With HISS, we obtain for the (010) face of Pb3MgS3Se (Cm) (10.2 Å film) a calculated minimum direct band gap of 1.617 eV.